First-principles data

We ran r2SCAN+rVV10 on WSb7Te16F48 [P1] and found that its bulk modulus B_0 is 20 GPa.
We ran r2SCAN on LiGe2P3 [Cmc2_1] and found that its bulk modulus B_0 is 58 GPa.
We ran r2SCAN on La4Ni3Ge [Pmm2] and found that its bulk modulus B_0 is 59 GPa.
We ran r2SCAN on BaGa2GeS6 [P1] and found that its bulk modulus B_0 is 35 GPa.
When Zr4Tl2S [C2/m] is calculated with r2SCAN, the bulk modulus B_0 is 111 GPa.
When Zr15ReO32 [P1] is calculated with r2SCAN, the bulk modulus B_0 is 208 GPa.
When YIr2P [I4_1/amd] is calculated with r2SCAN, the bulk modulus B_0 is 199 GPa.
We ran r2SCAN on MgBeSi2P4 [I-4] and found that its bulk modulus B_0 is 88 GPa.
We ran r2SCAN on LiRh3 [Imm2] and found that its bulk modulus B_0 is 200 GPa.
When CaMg4Zn2 [P42/mnm] is calculated with r2SCAN+rVV10, the bulk modulus B_0 is 43 GPa.
When Ni2PdTe4 [Fd-3m] is calculated with PBEsol, the bulk modulus B_0 is 91 GPa.
We ran r2SCAN+U on LiMgBO3 [P-6] and found that its bulk modulus B_0 is 106 GPa.
We ran r2SCAN+rVV10 on Pt3Bi4Te2 [P3] and found that its bulk modulus B_0 is 100 GPa.
When InSb2Se3 [C2/m] is calculated with r2SCAN+rVV10, the bulk modulus B_0 is 22 GPa.
When ScAlCO [P6_3mc] is calculated with r2SCAN+rVV10, the bulk modulus B_0 is 188 GPa.
We ran r2SCAN on Sr3BiN [P6_3/mmc] and found that its bulk modulus B_0 is 33 GPa.